{"formula": "Sc5Pd4Al", "sg": "P4/mmm", "case": "(101) surface, 9.7 Å film", "xc": "r2SCAN+SOC", "average DOS within approximately ±0.2 eV of the Fermi level [states/eV per atom]": 0.727}
{"formula": "La3CoBi", "sg": "I4/mcm", "xc": "WC", "average DOS within approximately ±0.2 eV of the Fermi level [states/eV per atom]": 0.631}